a-Ga2O3, O atom (bonded to 3 Ga at 1.83 to 1.90 Å) (the higher in coupling of 2 such), defect-free, melt-quenched sample 4; DFT-r2SCAN (remark: such values missed their lab check; a learned potential made the glass); C_Q (e²qQ/h) of ¹⁷O 5.25 MHz; asymmetry parameter of the nuclear quadrupole interaction 0.26
amorphous InGaZnO4 of low density (5.24 g/cm³), O atom (bonded to 2 Ga and 1 Zn at 1.82 to 2.14 Å), defect-free, quenched sample 3; r2SCAN with semicore states (remark: such values missed their lab check; a learned potential made the glass); C_Q (e²qQ/h) of ¹⁷O -5.73 MHz
an isolated pair of neutral Br atoms, lowest electronic state found, head-on collision, by centre-of-mass energy; scalar-relativistic r2SCAN (remark: not checked against measurements); closest-approach distance at 1 eV 1.836 Å; closest-approach distance at 3 eV 1.754 Å; closest-approach distance at 10 eV 1.592 Å; closest-approach distance at 30 eV 1.381 Å; closest-approach distance at 100 eV 1.105 Å; closest-approach distance at 300 eV 0.844 Å
C6H6-covered Si-terminated tetragonal MoSi2(112), supercell area of 1.24 nm²; rev-vdW-DF2 (remark: not checked against measurements; the surface itself rearranges; at best metastable in rev-vdW-DF2; a forced packing, past saturation; lies above a mixture of thinner and denser layers in rev-vdW-DF2); mean adsorption energy per adsorbate at 2.4 per nm² (negative values mean binding) 0.83 eV
clean molybdenum (110) surface, reaction Mo(PhEt)2 → C16H19Mo* + H* (by C-H scission; Mo(PhEt)2 = bis(ethylbenzene)molybdenum) at a full inhibitor layer of aniline (bound by aniline → C6H6N* + ½ H2; 2.6 per nm²), supercell area 1.54 nm², p_gas = 10 Pa; transition-state theory on optB88-vdW//r2SCAN+rVV10 (remark: not checked against measurements; a spectator ligand has slipped on or left its metal; a structure isn't fully relaxed; an unconfirmed saddle; the inhibitors move aside, over an unknown barrier; with estimated vibrations); lg of the reactive collision probability at the surface at 250 °C -17.4
gaseous phenol, C atom (bonded to H and 2 C; the 3rd highest in binding energy of 3 such), isolated-molecule calculation; PBEsol ΔSCF on r2SCAN+rVV10 geometries; C 1s core-electron binding energy (CEBE) relative to vacuum after calibration to a single measured line 290.12 eV; C 1s binding energy shift relative to C bonded to 4 H in gas-phase CH4 -0.72 eV
GaAs [No. 216], beryllium on the gallium sublattice at the As-core 90° Shockley partial dislocation, Burgers vector 1/6⟨112⟩, line along ⟨110⟩, glide plane (111), core structure: glide set, with the double-period reconstruction, one defect per 16.0 Å of line; HSE06 on r2SCAN geometries (remark: not checked against measurements); most stable charge state at the dislocation core with the Fermi level at mid-gap -1 e; lowest-formation-energy charge state in the bulk crystal, EF at midgap -1 e
neutral Se atom interacting with a neutral Ag atom in vacuum, lowest state identified, atoms colliding head-on, vs. initial relative kinetic energy; scalar-relativistic MP2 (remark: not checked against measurements); closest-approach distance at 1000 eV 0.646 Å; closest-approach distance at 3000 eV 0.4631 Å
As in place of one Si atom in the top plane of the Si-terminated TaSi2(10-12) surface; BEEF-vdW on rescaled rev-vdW-DF2 geometries (remark: the same calculation in rev-vdW-DF2 missed its lab check on pure metals); ΔE_sub (As from AsH3(g) − 3/2 H2(g), Si to Si(s)) -1.43 eV; segregation energy relative to the equivalent site 4.2 Å below the surface (negative if this site is favored) -1.31 eV
beta-Si3N4 [No. 176], silicon-site tin; DD-RSH-CAM (remark: the carriers may be the host's own; a charge may not be stable); charge-state transition level (2-/4-) referenced to the VBM 6.56 eV; charge-state transition level (2-/4-) under the CBM 0.32 eV
zinc-blende BP, boron-site indium, neutral charge state; HSE06 (partly with r2SCAN force constants) + T-matrix (remark: not checked against measurements; from a small supercell, whose images affect the defect strongly); phonon frequency at the scattering resonance 3.4 THz
pristine Cu2O(111), ordered monolayer of the sulfonic acid C8H18O3S (R-SO3H → RSO3* + H*, R = octyl, H* on a surface anion), molecules packed at 4.84 per nm², 3 to a cell; BEEF-vdW on rev-vdW-DF2 geometries (remark: this kind of calculation missed its lab check; such changes were mostly too negative; a non-stoichiometric surface may be more stable; not every molecule is bonded to the surface; protons moved, so the layer isn't quite the equation's product; includes a rearrangement of the surface); ΔΦ (vacuum level shift, no band bending) -0.51 eV